Simulation summary

* Ca4Ga2N [I41/amd]: DFT-r2SCAN reflectance at 450 nm 44 %, reflectance at 550 nm 45 %, reflectance at 633 nm 48 %, reflectance at 650 nm 48 %
* Nb2W4Si5 [Ibam, no. 72]: DFT-r2SCAN reflectance at 450 nm 47 %, reflectance at 550 nm 51 %, reflectance at 633 nm 52 %, reflectance at 650 nm 52 %
* Rh2IrPt [P4/mmm]: DFT-r2SCAN reflectance at 450 nm 76 %, reflectance at 550 nm 80 %, reflectance at 633 nm 80 %, reflectance at 650 nm 80 %
* LaYGa2Al2 [P-3m1, no. 164]: DFT-r2SCAN reflectance at 450 nm 49 %, reflectance at 550 nm 46 %, reflectance at 633 nm 39 %, reflectance at 650 nm 40 %